First-principles data

## SrPt3Si2 (P6/mmm)
r2SCAN results
crystallographic density D_x: 11.39 g/cm^3
average nearest-neighbor distance: 2.627 Å
cell length a: 5.760 Å
c: 3.699 Å
mean Si-site bond distance (CN = 6): 2.487 Å

## Nb₃N₂ (R3̄c, No. 167)
MACE-MPA-0 (machine-learned potential) results
bulk elastic modulus: 279 GPa

## antiperovskite MgCo₃C
PBEsol results
volume per atom: 10.4 Å^3/atom

## SnGeSe₄ (C2/m, No. 12)
PET-OMAD-S+D3(BJ) (machine-learned potential) results
remark: doubtful: it relaxed to a cell whose proportions differ from the given one's by over 8%
volume per atom: 21.9 Å^3/atom

## 3R-NbS2 (R3m), +0.75% shear strain between [11-20] and [1-100]
vdW-DF3-opt2 results
mean density of states in a window of roughly ±0.2 eV centred on E_F: 0.935 states/eV per atom
mean carrier speed at the Fermi energy: 2.285 10⁵ m/s
elastic strain energy: 0.196 meV per atom
shear stress: 0.433 GPa

## Ta₂GaAlCa₂O₁₀ (C2, No. 5)
MACE-MPA-0 (machine-learned potential) results
remark: doubtful: the cell is unstable against strain in DFT
bulk elastic modulus: 100 GPa

## NiLaAs (I4₁md, No. 109)
SevenNet-0 (machine-learned potential) results
bulk elastic modulus: 98 GPa

## Mg₂B (P3̄m1, No. 164)
SCAN+rVV10 results
volume per atom: 15.7 Å^3/atom

## CoCu₂Ba₂O₂S₂ (I4/mmm, No. 139), at 9 GPa
PET-OMat-S (machine-learned potential) results
remark: doubtful: it relaxed to a cell whose proportions differ from the given one's by over 8%
volume per atom: 16.1 Å^3/atom

## Fr₂PIBr₄ (I4mm, No. 107)
r2SCAN+D3(BJ)-ATM results
hole effective mass m_h* harmonically averaged over directions: 2.359 m0
ΔE_mix vs. I4mm Fr₂PBr₅ and I4mm Fr₂PI₅: 6.592 meV per atom

## Ca₂GeSe₄ (Ama2, No. 40), on the lattice of Sr2GeSe4
DSH results
calculated minimum direct band gap: 3.249 eV

## half-Heusler ZnLiP, -3% biaxial strain in the (111) plane, other dimensions held
PBEsol results
calculated minimum direct band gap: 1.835 eV

## GaBaH₅ (F4̄3m, No. 216)
r2SCAN results
volume per atom: 12.2 Å^3/atom

## AgAu2Cu2 (C2/m)
r2SCAN results
volume per atom: 15.2 Å^3/atom

## AlAuTi (F4̄3m, No. 216)
PBEsol+SOC results
hole effective mass m_h* harmonically averaged over directions: 0.275 m0

## Zn₄MgSe₅ (I4̄, No. 82)
r2SCAN+D4 results
conduction-band effective mass: 0.15 m0

## Cd₂Cu₄SiGeS₈ (Pm, No. 6)
HSE06 results
largest normal-mode wavenumber at the simulation cell's Brillouin-zone center: 517.3 1/cm
ΔE_mix vs. Pmn21 Cu₂CdSiS₄ and Pmn21 Cu₂CdGeS₄: 0.674 meV per atom

## Zn₂CdSe₃ (P3m1, No. 156)
GW (G₀W₀@r2SCAN) results
calculated minimum direct band gap: 1.959 eV

## Au₃AgPd₆Sb₂ (Cm, No. 8)
LDA results
volume per atom: 16.0 Å^3/atom

## Zn₂CdMgS₄ (Cm, No. 8), +0.8% biaxial strain in the (001) plane
PBEsol results
volume per atom: 21.4 Å^3/atom

## chalcopyrite MgSiP₂
PBEsol results
C33: 78.47 GPa
C44: 50.04 GPa
Poisson's ratio ν_H in the Hill approximation: 0.315
longitudinal wave velocity of the polycrystalline aggregate: 7.188 km s⁻¹
polycrystalline transverse sound velocity: 3.739 km s⁻¹
Θ_D (elastic): 453.6 K

## CdBa₄Te₅ (I4/mmm, No. 139), on the lattice of Ba4SrTe5
vdW-DF2 results
calculated minimum direct band gap: 0.343 eV

## ZrGaZn2 (I4/mmm), on the lattice of ZrGaAl2
PBEsol results
mean density of states in a window of roughly ±0.2 eV centred on E_F: 0.749 states/eV per atom
mean carrier speed at the Fermi energy: 4.494 10⁵ m/s

## In₃ZnSc₃Si₂ (P6̄2m, No. 189)
r2SCAN results
enthalpy of formation: -0.43 eV per atom

## 4H-Ge, -2.4% uniaxial strain along [11-20], other dimensions held
LDA results
elastic strain energy: 5.758 meV per atom
stress along the uniaxial loading direction (positive for tension): -3.540 GPa

## SnP2 (Pa-3)
r2SCAN results
enthalpy of formation: -0.04 eV per atom

## Ga₂TeS (R3m, No. 160)
HSE06+D3(BJ) results
enthalpy of formation: -0.53 eV per atom

## Ga₂Se₂Te (R3̄m, No. 166), +1% biaxial strain in the (0001) plane
r2SCAN+rVV10 results
minimum optical phonon frequency ω_min at the Γ point (imaginary modes negative): -55.12 1/cm

## Ag₄ScY (C2/m, No. 12)
r2SCAN results
minimum optical phonon frequency ω_min at the Γ point (imaginary modes negative): 76.39 1/cm

## GaInHf₄ (C2/m, No. 12)
r2SCAN+SOC results
mean density of states in a window of roughly ±0.2 eV centred on E_F: 0.536 states/eV per atom

## Ti₂LaKO₆ (Imm2, No. 44)
HSE06 results
volume per atom: 11.8 Å^3/atom

## V₂LuLaO₈ (I4̄m2, No. 119)
HSE06 results
volume per atom: 14.0 Å^3/atom